TbFe4Sb8 in I4/mmm, #139 by DFT (PBE) (remark: 4f levels left out) → computed k-mesh bandgap (can be wider than the actual bandgap, values under 0.1 eV given as 0) 0.00 eV
HoNiGa4 in Cmcm by DFT (PBE) (remark: 4f levels left out) → computed k-mesh bandgap (can be wider than the actual bandgap, values under 0.1 eV given as 0) 0.00 eV
Hf4ZrFeAs9 in P4/n by DFT (PBE) → computed k-mesh bandgap (can be wider than the actual bandgap, values under 0.1 eV given as 0) 0.00 eV
FeNi2F9 in P-3m1, #164 by DFT (r2SCAN) → computed k-mesh bandgap (can be wider than the actual bandgap, values under 0.1 eV given as 0) 0.00 eV
KLi2CrO3 in Pnma by DFT (r2SCAN) → computed k-mesh bandgap (can be wider than the actual bandgap, values under 0.1 eV given as 0) 0.42 eV
BaBe2FeO4 in P-62c, #190 by DFT (r2SCAN) → computed k-mesh bandgap (can be wider than the actual bandgap, values under 0.1 eV given as 0) 1.92 eV
Li3Cr3NiO8 in R-3m, #166 by DFT (r2SCAN) → computed k-mesh bandgap (can be wider than the actual bandgap, values under 0.1 eV given as 0) 0.37 eV
Sr2LaNi3O7 in Pmm2 by DFT (r2SCAN) → computed k-mesh bandgap (can be wider than the actual bandgap, values under 0.1 eV given as 0) 0.00 eV
ZrMoCr4 in P-3m1, #164 by DFT (PBE) → computed k-mesh bandgap (can be wider than the actual bandgap, values under 0.1 eV given as 0) 0.00 eV
Ho4Mn3Sb2Bi6 in P-4m2, #115 by DFT (PBE) (remark: 4f levels left out) → computed k-mesh bandgap (can be wider than the actual bandgap, values under 0.1 eV given as 0) 0.00 eV
Co3Mn4O6F6 in I-43m, #217 by DFT (r2SCAN) → computed k-mesh bandgap (can be wider than the actual bandgap, values under 0.1 eV given as 0) 0.00 eV
Rb3Mn8O17 in Cm, #8 by PBE+U → computed k-mesh bandgap (can be wider than the actual bandgap, values under 0.1 eV given as 0) 0.00 eV
CaScMn2O6 in Pmn2_1, #31 by PBE+U → computed k-mesh bandgap (can be wider than the actual bandgap, values under 0.1 eV given as 0) 0.00 eV
Ca2CoGaO5 in Ima2, #46 by DFT (r2SCAN) → computed k-mesh bandgap (can be wider than the actual bandgap, values under 0.1 eV given as 0) 0.46 eV
SrCa2Fe6O12 in P-6, #174 by DFT (r2SCAN) → computed k-mesh bandgap (can be wider than the actual bandgap, values under 0.1 eV given as 0) 1.09 eV
V10BGe6 in P-31m by DFT (PBE) → computed k-mesh bandgap (can be wider than the actual bandgap, values under 0.1 eV given as 0) 0.00 eV